DFT results

| formula | symmetry | method | remark | result |
|---|---|---|---|---|
| Pt$_2$TiLi | P4/mmm | PBEsol | doubtful | bulk modulus 165 GPa |
| RbCuInF6 | P312 | r2SCAN | - | formation energy per atom -2.51 eV per atom |